Calculated properties

crystal	case	functional	remark	result
amorphous Ga-Zn-O with Ga:Zn = 5:1	Ga atom (bonded to 6 O; 3.78 Å from the defect) at interstitial H (charge -1; as a hydroxyl; nearest metals Ga at 2.3 Å, Ga at 2.4 Å, Ga at 2.6 Å, Zn at 2.7 Å and Ga at 3.1 Å)	LAK on r2SCAN geometries	such values missed their lab check; a learned potential made the glass; metals trap two of the electrons	⁷¹Ga quadrupolar coupling constant C_Q -16.7 MHz
low-density amorphous InGaZnO₄ (4.75 g/cm³)	Ga atom (neighbours O at 1.83, 1.83 and 1.85 Å; H at 1.62 Å; nearest metal Ga at 2.97 Å; 1.62 Å from the defect) at an O vacancy holding two H (charge 0; as two H on metals; the missing O was bonded to 1 In and 3 Zn; nearest metals Zn at 1.8 Å, In at 1.9 Å, Zn at 2.0 Å, Zn at 3.2 Å and Zn at 3.2 Å)	r²SCAN	such values missed their lab check; a learned potential made the glass; includes a lasting rearrangement of the glass; the sign means little, as η is near 1	⁷¹Ga quadrupolar coupling constant C_Q 5.2 MHz; EFG asymmetry parameter η 0.99